Computed values

With DFT-r2SCAN, we obtain for hydrogen interstitial (H_i) in a-In-Ga-Zn-O with In:Ga:Zn = 1:3:6 (+1 charge state, Zn–OH–In hydroxyl, d(Zn–O) = 1.96 Å, d(In–O) = 2.03 Å, d(H···O) = 1.68 Å to the next O) (remark: a learned potential made the glass; this method's wavenumbers just missed their lab check) a ν_O-H (harmonic) of 3130 cm-1, a bond length d(O-H) of 0.993 Å and a q_Bader(H) of 0.64 e.